DFT results

[r²SCAN+rVV10 + harmonic transition-state theory on rescaled r²SCAN geometries and vibrations] RhSi (space group Pnma), interstitial Br (Br_i) diffusion, Br sitting on an Si site, Si displaced, lowest-diffusivity direction, parallel to [100] (remark: not checked against measurements; the lowest interstitial has a host atom off its site, which may take a high barrier to reach; the small cell strains the interstitial, raising its energy; the small cell strains the saddle, raising its energy; a lower path may have been missed; most of the impurity would be trapped at vacancies, so a measured diffusivity would be lower): log10 of the diffusivity in m²/s (100 °C) = -39.8, log10 of the diffusivity in m²/s (400 °C) = -25.1, log10 of the diffusivity in m²/s (800 °C) = -18.4, activation energy of diffusion (Arrhenius slope at 400 °C) = 2.43 eV, log10 of the diffusion prefactor D0 in m²/s (400 °C) = -7.0